crystal; space group; functional; remark; E_f [eV atom⁻¹]
Hf4NbC2N3; I4mm; DFT-HSE06; doubtful: it includes the strain energy of another functional's geometry; -1.43